DFT results

HfV2Ga4 (space group I4/mmm), neutral Hf vacancy, 28-atom cell, from the pure elements | PBEsol | formation energy: 2.1 eV
NaGdS₂ (space group R3̄m), neutral missing Na atom, 28-atom supercell | HSE06 | net spin moment of the cell: 48 μB | largest spin moment on one atom: 6.866 μB
Sc5Co4Pd (space group P4/mmm), (110) surface, 4.3 Å film | r²SCAN+rVV10 | work function: 3.3 eV
VCoPt₁₄ (space group P4/mmm), neutral missing Pt atom (site 2 of 5), 32-atom supercell, referenced to the pure elements | MACE-MPA-0 (machine-learned potential) | formation energy: 0.7 eV
GaAl₄P₄As (space group Cm), neutral Al on the P site (site 2 of 4), 30-atom supercell, referenced to the pure elements | mBEEF (remark: doubtful: the cell isn't fully relaxed) | formation energy: 4.7 eV
InAlPSb (space group P21/m), neutral P-on-Sb antisite, 32-atom cell, from the pure elements | HSE06 (remark: doubtful: it includes the strain energy of another functional's geometry) | formation energy: -0.2 eV
V2GaC (space group R-3m), (11-20) surface, 8.7 Å film | MS0 (remark: doubtful: it includes the strain energy of another functional's geometry) | surface energy: 2.6 J/m2
ZrTiAs₂ (space group R3m), (112̄0) face, thickness t = 7.3 Å | PBEsol | surface energy: 1.6 J/m2
SrMgZn₂Si₂ (space group P3̄m1), (112̄0) face, thickness t = 8.4 Å | MS-PBEl | density of states within about 0.2 eV of the Fermi level: 0.088 states/eV per atom
NbMoS₂Se₂ (space group Pm), Se-site P (site 4 of 4), substitution level 1/8 | rVV10 | substitution energy: 1.3 eV
LiAuC₂ (space group P6̄m2) | sX-LDA | theoretical band gap: 2.0 eV
YF₃ (space group P3̄c1), neutral interstitial Li atom, 24-atom simulation cell, F-rich chemical potentials | r2SCAN | formation energy: 2.5 eV